Simulation summary

[LAK] cubic Pd6BBi2 (Fm-3m): calculated band gap = 0.00 eV
[HSE06] Ir4Mg3Si (I4/mmm): density of states within about 0.2 eV of the Fermi level = 0.218 states/eV per atom, shear modulus (Hill average) = 112.1 GPa, Young's modulus (Hill average) = 282.2 GPa, elastic constant C11 = 360.7 GPa, elastic constant C12 = 122.1 GPa, elastic constant C13 = 121.0 GPa
[PBEsol] Mn3Cu (Pmmn) (remark: doubtful): density of states within about 0.4 eV of the Fermi level = 1.121 states/eV per atom, spin polarisation near the Fermi level = 6.76 %, largest spin moment on one atom = 1.202 μB
[r²SCAN] monoclinic C6I2N4S2 (P21/c), under 6 GPa pressure: calculated band gap = 0.31 eV